Calculated properties

According to r2SCAN, Ti impurity in C1 W1 (P-6m2, No. 187) (chemical potentials bounded by the elemental phases or spontaneous vacancy formation, competing compounds not considered) (remark: this method missed its lab check; may not be converged with the cell's size; this route is in doubt) has an equilibrium activation energy of diffusion by W vacancies, from its most stable site (W-rich) of 9.96 eV and an equilibrium activation energy of diffusion by W vacancies, from its most stable site (C-rich) of 9.50 eV.